DFT results

Calculations on CdTlF$_{6}$ (P$\bar{1}$) with HSE06+D3(BJ) yield a V/N of 17 Å3/atom.
Calculations on Sc$_{2}$PdCuAl$_{4}$ (Amm2) with HSE06 hybrid DFT yield a density of electronic states g(E) within roughly 0.2 eV on either side of the Fermi level of 0.232 states/eV per atom.
Calculations on K$_{4}$AuI$_{2}$Cl (P2/m) with mTASK yield a computed electronic band gap of 5.9 eV.
With MACE-MPA-0 (machine-learned potential), we obtain for ScTaO4 (I41/a) (remark: doubtful: the cell is unstable against strain in DFT) an elastic stiffness c11 of -395.4 GPa, an elastic stiffness c12 of 854.7 GPa, an elastic stiffness c13 of 52.96 GPa, an elastic stiffness c33 of 194.5 GPa and an elastic stiffness c44 of -49.19 GPa.